DFT results

With r2SCAN+SOC, we obtain for rhombohedral S3 Se2 Zn5 in R3m (remark: doubtful: it includes the strain energy of another functional's geometry) a heat of formation of -0.91 eV per atom.

Calculations on CoAl3 in Pm-3m (-2.4% uniaxial strain along [111]) with SevenNet-l3i5 (machine-learned potential) yield a lowest q = 0 optical phonon frequency ν_opt (minus sign if imaginary) of 133.0 cm^-1.